Simulation summary

K3NaBa2Sn2O8 [P1] was studied in DFT-PBEsol, where its mean interatomic distance between sodium and its 5 nearest neighbouring atoms equals 2.572 Å.